Compound, Symmetry, System, measured, Method, Result
4H-zinc sulphide, "P63mc, hexagonal", "(11-20) surface plane, slab thickness = 7.6 Å", ZnS (phase not stated): ionisation energy 7.5 eV, DFT (LDA), ionization energy 6.21 eV
epsilon-tantalum nitride, "P-62m, hexagonal", "(10-10) surface plane, slab thickness = 7.5 Å", -, DFT-PBE, surface energy 2.64 J/m²